First-principles data

Within r2SCAN+rVV10, the band of the Si-I stretch of I bonded to Si (mixed with the skeletal bend at SiH2 bonded to I and O; one mode per cell) at the reacting site before the step O-SiH2I* + H2O → O-SiH2(OH)* + HI (earlier: SiH2I2 binds at O-H and loses I as HI) on α-cristobalite SiO2(101) with 4.9 single silanols per nm² (1.6 nm² cell) is found to have an average bond length for the stretching mode of 2.470 Å and an axial component of the bond's Cartesian interatomic force constant of 8.1 eV/Å².